First-principles data

[HISS+SOC] CaTaNO2 (P4mm) (remark: doubtful): orientationally averaged effective hole mass (harmonic average) = 0.632 m_e
[HSE06] Rb4F3Br (Pmmm) (remark: doubtful): orientationally averaged effective hole mass (harmonic average) = 1.779 m_e
[rVV10] C2H6Cl5TaTe (Cmc21): orientationally averaged effective hole mass (harmonic average) = 1.540 m_e
[PBEsol] Sr2V2O7 (strontium pyrovanadate) (Cmcm) (remark: doubtful): orientationally averaged effective hole mass (harmonic average) = 1.650 m_e
[MS2] SiGe (I-4), on the lattice of SiSn (remark: doubtful: the gap is so narrow that the bands may be inverted): orientationally averaged effective hole mass (harmonic average) = 0.050 m_e
[WC] Na2SrSe2 (sodium strontium selenide) (P-3m1), under biaxial strain of +2% in the (11-20) plane: orientationally averaged effective hole mass (harmonic average) = 0.602 m_e
[SCAN] Au2SiSe3 (Cmc21): orientationally averaged effective hole mass (harmonic average) = 0.741 m_e
[rVV10] C22F14 (C2/m) (remark: doubtful): orientationally averaged effective hole mass (harmonic average) = 1.179 m_e
[mTASK] ZnAt2 (I-42d): orientationally averaged effective hole mass (harmonic average) = 0.754 m_e
[WC] ordered Ga0.2Al0.8N (I4/m): orientationally averaged effective hole mass (harmonic average) = 0.592 m_e
[r²SCAN] Cu3Al3SiSe8 (P-4): orientationally averaged effective hole mass (harmonic average) = 0.666 m_e
[MS-B86bl] WOBr2I2 (P1) (remark: doubtful): orientationally averaged effective hole mass (harmonic average) = 0.547 m_e
[PBEsol] Y2O2Te (yttrium oxytelluride) (I4/mmm), under biaxial strain of +1% in the (110) plane: orientationally averaged effective hole mass (harmonic average) = 0.410 m_e, total energy per atom referenced to zero strain = 2.014 meV/atom, direction-averaged in-plane stress σ_ip (positive for tension) = 1.708 GPa
[r²SCAN] LaAuSe2 (lanthanum gold selenide) (Pnnm) (remark: doubtful): orientationally averaged effective hole mass (harmonic average) = 0.729 m_e
[rev-vdW-DF2] CO2 (Pa-3), at 2 GPa (remark: doubtful): orientationally averaged effective hole mass (harmonic average) = 3.688 m_e
[mBEEF] XeF2 (I4/mmm), +1.5% uniaxial strain along [001], other dimensions held: orientationally averaged effective hole mass (harmonic average) = 2.123 m_e
[mBJ] KYO2 (potassium yttrium oxide) (P63/mmc) (remark: doubtful): orientationally averaged effective hole mass (harmonic average) = 5.834 m_e
[MGGAC] Na2Ta2Se3S (P3m1): orientationally averaged effective hole mass (harmonic average) = 0.636 m_e
[HLE17] CdHfO3 (cadmium hafnate) (R-3) (remark: doubtful): orientationally averaged effective hole mass (harmonic average) = 2.246 m_e
[r²SCAN] BeHg2SSe2 (Imm2) (remark: doubtful: the gap is so narrow that the bands may be inverted): orientationally averaged effective hole mass (harmonic average) = 0.097 m_e
[r²SCAN] BiNbO4 (bismuth niobate) (P2/c): orientationally averaged effective hole mass (harmonic average) = 0.892 m_e
[r²SCAN] Pb3SnTe3S (Cm) (remark: doubtful): orientationally averaged effective hole mass (harmonic average) = 0.180 m_e
[GLLB-SC] Si2CN4 (Aea2), -4.5% biaxial (010) strain at constant perpendicular cell length: orientationally averaged effective hole mass (harmonic average) = 2.109 m_e
[GLLB-SC] Ca2B2SiO7 (P-421m), +1% uniaxial strain along [100] (remark: doubtful): orientationally averaged effective hole mass (harmonic average) = 7.228 m_e